Q: What does PBEsol ΔSCF on r²SCAN geometries give for Ge on Y's site in cubic Y2O3 in Ia-3 (charge +1, on the Y site with 6 O at 2.25 to 2.33 Å, atom: Y with 6 O at 2.21 to 2.54 Å, 4.0 Å from the defect) (remark: such values missed their lab check, which had only other elements)?
A: The Y 3d core-level shift relative to the same site in the perfect crystal is 0.53 eV and the Y 3d XPS chemical shift vs. the mean of all yttrium sites in the defect-free crystal is 0.51 eV.